Calculated properties

With DFT (r2SCAN), we obtain for the (112̄0) surface plane of Ru₃Pt₂Ni (P3m1) (film thickness 8.1 Å) a surface energy γ of 2.68 J m⁻².

With r2SCAN+D3(BJ), we obtain for a neutral H vacancy defect (VH) in portlandite CaH₂O₂ (cell size N_atoms = 45) a mean outward relaxation of the nearest neighbours around the defect of 0.020 angstrom and a largest displacement of a host atom of 0.200 angstrom.

Calculations on a neutral Pd vacancy in Zr2PdSb3 (P-4m2) (24-atom cell, from the pure elements) with DFT (PBEsol) yield a ΔEf of 1.21 eV.

With PBEsol+SOC, we obtain for the (010) surface plane of Fe₅Ni (C2/m) (film thickness 3.6 Å) (remark: not the ground state) a net magnetization of 2.40 μB per atom.

With SOGGA, we obtain for a substitutional Ga impurity at the Si site (GaSi) in BeHfSi (P6₃/mmc) (1/24 substitution) (remark: doubtful) a substitution energy of 0.62 eV.

Calculations on WAl₅ (P6₃22) with DFT (PBEsol) yield a density of states N(E) averaged over approximately EF ± 0.4 eV of 0.188 states/eV per atom.

With DFT (PBEsol), we obtain for a substitutional Se impurity at the Br site (SeBr) (next to 1 Mn) in Rb₂MnBr₄ (I4/mmm) (1/16 substitution) a net spin magnetic moment per cell of 1 μB and a largest local magnetic moment (spin contribution) of 4.343 μB.

With DFT (r2SCAN), we obtain for a substitutional Ge impurity at the Sb site (GeSb) (site 4 of 4) in ordered In₀.₆₂₅Al₀.₃₇₅As₀.₅Sb₀.₅ (R3m) (1/12 substitution) a substitution energy of 0.89 eV.

Calculations on the (110) surface of WFe2Al (P4/mmm) (12.1 Å film) with optB86b-vdW yield a density of states N(E) averaged over approximately EF ± 0.2 eV of 1.018 states/eV per atom.

Calculations on the (100) surface plane of Mg₂YIn₃ (Cmmm) (film thickness 6.8 Å) with DFT (r2SCAN) yield an electron work function of 3.68 eV.

With hybrid DFT (HSE06), we obtain for La2FeCoO6 (R-3) a largest local magnetic moment (spin contribution) of 4.095 μB.

Calculations on a neutral Cs vacancy defect (VCs) in Cs₂CuAuCl₂Br₄ (I4/mmm) (30-atom supercell, referenced to the pure elements) with PET-OMat-S (machine-learned potential) yield a ΔEf of 4.31 eV.